Formula, Symmetry, System, Functional, Remark, Result
amorphous HfSiO4, -, "reaction Si-O + CH3OH → Si-OCH3 + H-O of one molecule with one Si-O bond, at one 1.66 Å bond picked as typical, with the attacked Si bonded to 4 O, and the leaving O to 1 Si and 2 Hf at angles of 100° and 101° to the bond", PBE0-D3(BJ) on r²SCAN+rVV10 geometries, a learned potential made the glass, theoretical band gap Eg at Γ of the pristine host (no molecule present) 6.57 eV; theoretical Γ-point band gap of the supercell in the pre-reaction complex 6.65 eV; theoretical zone-centre energy gap of the cell at the product geometry 6.63 eV
isolated Nb atom on substrate-free 1T-SnS2 single layer with a cross-layer S vacancy pair on nearest-neighbour top and bottom sites, -, as adsorbed, r²SCAN+rVV10, this method missed its lab check, distance from the sheet's mid-plane 1.36 Å
"ZrN (100) surface, bare before adsorption, with 28.6 × 10¹⁴ O atoms/cm² adsorbed", -, "reaction H2O(g) → O(surface) + H2(g), cell area 0.84 nm²", RPBE//r²SCAN+rVV10, "not checked against measurements; a rebuilt layer, which a real surface needn't reach; its electronic state is in doubt; the slab may be too thin", "coverage-averaged reaction energy, 0 → this coverage -0.47 eV"
α-cristobalite SiO2(101) with 4.9 NH2 per nm², -, "etch step (*O)3Si(NH2) + HF(g) → (*O)3SiF + NH3(g) (HF replacing NH2), in-plane cell area of 1.63 nm²", transition-state theory on HSE06-D3(BJ)//r²SCAN+rVV10 with a CCSD(T) cluster correction, "r2SCAN+rVV10 missed its lab check on barriers; the surface is metastable, as it has a lower form", log10 of the reaction rate per free site in s⁻¹ from the gas phase at 1 Torr and 25 °C -6.6; log10 of the reaction rate per free site in s⁻¹ from the gas phase at 1 Torr and 250 °C -2.8; log10 of the reaction rate per free site in s⁻¹ from the gas phase at 1 Torr and 600 °C -0.8; log10 of the rate constant in s⁻¹ for reaction from the adsorbed state at 25 °C -5.4; log10 of the rate constant in s⁻¹ for reaction from the adsorbed state at 250 °C 2.2; log10 of the rate constant in s⁻¹ for reaction from the adsorbed state at 600 °C 6.2
h-BN, P63/mmc, "Si on B's site next to a vacancy of B, at the measured lattice, charge 0, atom: B with 2 N at 1.41 to 1.44 Å and 1 Si at 2.00 Å, 2.0 Å from the defect", PBEsol ΔSCF on r²SCAN geometries, "such values missed their lab check, which had only other elements", ΔEB(B 1s) relative to the perfect crystal -1.24 eV
germanium-I, -, "Cu_Ge, at the measured lattice, charge -1, spin 1, about C3v symmetry, nucleus: Ge with 4 Ge at 2.45 to 2.46 Å, 3.96 Å from the atom with the most spin, mean of 6 alike", DFT-HSE06, the ground state is unsure; probably depends on the cell's size; sensitive to the k-mesh, integrated spin magnetization in the atom's Voronoi volume 0.044 electrons; Ns↑ − Ns↓ in the atom's PAW sphere 0.002 electrons; Np↑ − Np↓ in the atom's PAW sphere 0.023 electrons; d contribution to the site's PAW-sphere spin magnetisation 0.003 electrons
non-crystalline In–Ga–Zn oxide with [In]:[Ga]:[Zn] = 1:3:6, -, "O atom (neighbours Ga at 1.83 Å (which has 4 O), Zn at 1.85 Å (3 O), Zn at 2.01 Å (4 O); 2.59 Å from the defect) at an O vacancy (charge 0; the missing O was bonded to 2 Ga and 1 Zn; nearest metals Ga at 1.5 Å, Ga at 1.6 Å, Zn at 2.4 Å, Ga at 3.3 Å and Zn at 3.5 Å)", HSE06 on r²SCAN geometries, such values missed their lab check; a learned potential made the glass, ¹⁷O C_Q 4.70 MHz; EFG tensor asymmetry 0.50
monoclinic HfO2, P21/c, "S on O's site next to a vacancy of O, on the O site with 3 Hf neighbours at a mean 2.08 Å and the O site with 3 Hf neighbours at a mean 2.08 Å, net spin 1 μB at charge +1 and 0 μB at charge 0, in a metastable form at charge 0", DFT-r2SCAN, "such barriers missed their lab check, and real ones can be far lower", classical electron capture barrier at charge +1 from the configuration coordinate diagram 0.00 eV; electron capture barrier from Marcus theory (initial charge state +1) 0.00 eV
orthorhombic Hf0.5Zr0.5O2(100) film on an amorphous SiO2 substrate, -, Si atom (bonded to 3 O at 1.60 to 1.68 Å and 1 Si at 2.34 Å; 3.3 Å from the defect's centre; 1.2 Å into the amorphous SiO2 from the interface) at an O vacancy with added Cl (charge -1; 0.1 Å into the amorphous SiO2 from the interface) in a stack, PBEsol ΔSCF on HSE06 geometries, atoms' shifts narrowly missed their lab check; one small model of the interface; the alloy is an ordered stand-in; includes a wider rearrangement of the stack; atoms move off their sites; the frozen core made Si's shifts 12% too large in test molecules, "Si 2p core-level shift with respect to the mean binding energy in the interior of a-SiO2 without the defect -1.09 eV; Si 2p binding energy shift due to initial-state effects, relative to the line averaged over the interior of the amorphous SiO2 before the defect is introduced -0.21 eV; screening contribution to the Si 2p binding-energy shift with respect to the average inside the a-SiO2 without the defect -0.88 eV"
elementary step RuCl2(CO)3* → RuCl(CO)3* + Cl* on Zn-covered Ru(0001) with 15.7 preadsorbed Zn atoms per nm², -, A = 1.02 nm², optB88-vdW//rev-vdW-DF2, the same calculation in rev-vdW-DF2 missed its lab check on clean surfaces' barriers; it may split as it lands, activation barrier relative to the adsorbed reactant 0.14 eV
bixbyite In2O3, Ia-3, "Mo on In's site next to Si on In's site, charge +2, spin 1, on the In site with 6 O at a mean 2.19 Å and the In site with 6 O at a mean 2.19 Å, about C1 symmetry, nucleus: Si with 4 O at 1.68 to 1.70 Å, part of the defect, 3.38 Å from the atom with the most spin", r²SCAN on HSE06 geometries, -, integrated spin magnetization in the atom's Voronoi volume 0.002 electrons
wolfram (W), No. 229, "ordered Ga-for-W substitution (1 per 16 W sites), charge-neutral W15Ga cell with Pm-3m symmetry", DFT-PBEsol, -, average cell edge a reduced to the host unit cell 3.148 Å
clean GaN(10-10) slab, -, "band of the umbrella of CH3 bonded to N (the lower in wavenumber of 2 such; one mode per cell) at the reacting site after the step SiMe3(NMe2) → SiMe3* + NMe2*, simulation cell of 1.0 nm²", r²SCAN+rVV10, the product may have lower forms, harm. freq. 1405 cm-1
Co interstitial in a-HfAl2O5, -, "in charge state 0, mean value across supercells", DFT-r2SCAN, not checked against measurements; a learned potential made the glass; charge or spin leaves the guest in some cells; an electronic state is unsure, ΔE‡ for 10 Å migration from the lowest-energy site 2.38 eV
reaction N2H4* → 2 NH2* on Rh(111) precovered with 1.9 (MeCp) per nm², -, A = 1.57 nm², r²SCAN+rVV10//rev-vdW-DF2, the same calculation in rev-vdW-DF2 missed its lab check on clean surfaces' barriers; the slab's lower magnetic state isn't used; the clean surface's cell may differ in width, "TS energy shift, covered minus clean surface, gas-referenced 0.43 eV"
amorphous In-Zn mixed oxide with a molar In-to-Zn ratio of 1:2, -, "In atom (bonded to 5 O and 1 H; to 5 O without the defect; 1.94 Å from the defect) at an O vacancy holding one H (charge +1; as H on metal; the missing O was bonded to 2 In and 2 Zn; nearest metals Zn at 1.9 Å, In at 2.0 Å, Zn at 2.3 Å, In at 2.4 Å and Zn at 3.3 Å)", DFT-r2SCAN, "not checked against measurements; a learned potential made the glass; without the cell's charged background, about 0.2 eV higher per unit of positive charge; with the core hole its sign may differ", initial-state contribution to the In 1s binding energy shift from the average over In atoms in the defect-free film 0.21 eV; initial-state ΔBE(In 1s) vs. the same atom without the defect 0.28 eV
3C-carborundum, -, "C_Si-Al_Si, 3C polytype, charge 0, spin 1/2, about Cs symmetry, nucleus: C with 1 C at 1.59 Å, 2 Si at 1.94 Å and 1 Al at 2.19 Å, with the most spin", DFT-HSE06, -, ¹³C isotropic hyperfine parameter a_iso 49.5 MHz; ¹³C anisotropic hyperfine parameter b (A∥ = a + 2b) 44.8 MHz; integrated spin magnetization in the atom's Voronoi volume 0.468 electrons; Ns↑ − Ns↓ in the atom's PAW sphere 0.016 electrons; Np↑ − Np↓ in the atom's PAW sphere 0.251 electrons
amorphous Ga2O3, -, "O atom (bonded to 3 Ga; 3.65 Å from the defect) at interstitial H (charge -1; as a hydroxyl; nearest metals Ga at 2.5 Å, Ga at 2.5 Å, Ga at 2.7 Å, Ga at 2.9 Å and Ga at 3.1 Å)", DFT-r2SCAN, such values missed their lab check; a learned potential made the glass; metals trap two of the electrons, ¹⁷O C_Q 6.32 MHz; EFG tensor asymmetry 0.23
near-interfacial (V_O + F) defect in the a-Al2O3/bixbyite In2O3(001) heterostructure, -, "distance to interface 1: 0.0 Å, bixbyite In2O3 side", DFT-r2SCAN, one site in one model; not checked against measurements, binding energy (positive if bound) relative to interstitial F 7.2 Å into the bixbyite In2O3 (Fermi level at the VBM of bixbyite In2O3) 4.25 eV
β-Si3N4(0001) terminated with 6.0 NH2/nm² and 6.0 NH/nm², -, "etch step (*N)2(*NH)Si(NH2) + HF(g) + MeOH(g) → (*N)2(*NH)SiF + CH3OH(g) + NH3(g) (HF replacing NH2, with MeOH as the proton's relay), cell area 1.50 nm²", transition-state theory on rev-vdW-DF2//r²SCAN+rVV10, r2SCAN+rVV10 missed its lab check on barriers; other bonds change too, log10 of the rate constant (s⁻¹) from the adsorbed state at 25 °C -8.8; log10 of the rate constant (s⁻¹) from the adsorbed state at 250 °C 0.6; log10 of the rate constant (s⁻¹) from the adsorbed state at 600 °C 5.7
gaseous SiMe(OMe)2, -, name: dimethoxo(methyl)silicon, G0W0@ωB97X-D3(BJ)//ωB97X-D3(BJ), not checked against measurements, "EB of occupied level 13 (numbered from the HOMO, degenerate levels grouped) 15.9 eV; EB of occupied level 14 (numbered from the HOMO, degenerate levels grouped) 16.4 eV; EB of occupied level 15 (numbered from the HOMO, degenerate levels grouped) 17.7 eV; EB of occupied level 16 (numbered from the HOMO, degenerate levels grouped) 22.3 eV; EB of occupied level 17 (numbered from the HOMO, degenerate levels grouped) 22.4 eV; EB of occupied level 18 (numbered from the HOMO, degenerate levels grouped) 23.1 eV"
gas-phase ion-pair formation e⁻ + MnCp(CO)2(N2) → MnCp(CO)(N2)⁻ + CO⁺ + e⁻, -, -, PBE0-D3(BJ)//ωB97X-D3(BJ), not checked against measurements; the double hybrid and the other functionals disagree, thermodynamic energy threshold E_thr at 0 K 14.80 eV
non-crystalline In–Ga–Zn oxide with [In]:[Ga]:[Zn] = 2:3:1, -, "O atom (neighbours Ga at 1.90 Å (which has 5 O), Ga at 2.01 Å (5 O), In at 2.17 Å (6 O), Ga at 2.19 Å (5 O); 2.4 Å from the defect) at an O vacancy (charge +2; the missing O was bonded to 1 In and 2 Ga; nearest metals In at 2.1 Å, Ga at 2.3 Å, Ga at 2.5 Å, Ga at 2.6 Å and Ga at 3.5 Å)", r²SCAN with a full core hole, such values missed their lab check; a learned potential made the glass, O K-edge XAS onset shift vs. the same atom in the defect-free structure -0.35 eV; centre-of-gravity shift of the O K-edge absorption spectrum with respect to the same atom in the defect-free cell 0.13 eV
W monomer on a monolayer of Ru strained pseudomorphically to Mo(110), -, -, r²SCAN+rVV10, not checked against measurements; probably depends on the cell's size; the added element's arrangement is assumed, "ΔE_hop, easy direction 0.695 eV; surface exchange barrier 0.387 eV"